Calculated properties

crystal  system  theory  remark  Bader charge on Ir in the ground state [e]  Q_Bader of Ir (final state, incl. core-hole charge) [e]
clean Ir(111)  surface Ir atom (bonded to H and 9 Ir; level with the adsorbate-free surface's top heavy atom; one of 2 alike) beside reacted SiH3Cl (split into ClSi (on Ir) and 3 × H (on Ir)), surface coverage 0.98 nm⁻²  r²SCAN on r²SCAN+rVV10 geometries  other products may be lower  -0.03  -0.18